Calculated properties

1. 4H-carborundum in P63mc, No. 186, complex formed by a boron-on-silicon substitution and a chlorine-on-carbon substitution, global-minimum configuration found for each charge state: HSE06 (remark: not checked against measurements) lowest principal value of the defect elastic dipole, q = +1, Fermi energy at the valence-band maximum (expansion positive) -0.3 eV, middle of the three eigenvalues of the elastic dipole P, charge state q = +1, Fermi level pinned at the VBM, P > 0 for expansion 6.3 eV, P_max(q = +1, EF = E_VBM), largest eigenvalue of the elastic dipole tensor (positive = expansion) 12.5 eV
2. alpha-gallium mononitride, complex formed by a calcium-on-gallium substitution and a germanium-on-gallium substitution, global-minimum configuration found for each charge state: HSE06 (remark: not checked against measurements) lowest principal value of the defect elastic dipole, q = +1, Fermi energy at the valence-band maximum (expansion positive) 9.4 eV, middle of the three eigenvalues of the elastic dipole P, charge state q = +1, Fermi level pinned at the VBM, P > 0 for expansion 14.2 eV, P_max(q = +1, EF = E_VBM), largest eigenvalue of the elastic dipole tensor (positive = expansion) 14.5 eV
3. baddeleyite-type hafnium(IV) oxide, complex formed by a lutetium-on-hafnium substitution and a niobium-on-hafnium substitution, global-minimum configuration found for each charge state: DD-r²SCAN (remark: the supercell may bias an open shell's anisotropy; not checked against measurements) lowest principal value of the defect elastic dipole, q = +1, Fermi energy at the valence-band maximum (expansion positive) 0.0 eV, middle of the three eigenvalues of the elastic dipole P, charge state q = +1, Fermi level pinned at the VBM, P > 0 for expansion 2.0 eV, P_max(q = +1, EF = E_VBM), largest eigenvalue of the elastic dipole tensor (positive = expansion) 4.1 eV
4. theta-Al2O3 in C2/m, F on O's site next to Hf on Al's site, in its lowest form at each charge: DD-r²SCAN (remark: not checked against measurements) lowest principal value of the defect elastic dipole, q = -2, Fermi energy at the valence-band maximum (expansion positive) 17.3 eV, middle of the three eigenvalues of the elastic dipole P, charge state q = -2, Fermi level pinned at the VBM, P > 0 for expansion 25.4 eV, P_max(q = -2, EF = E_VBM), largest eigenvalue of the elastic dipole tensor (positive = expansion) 26.9 eV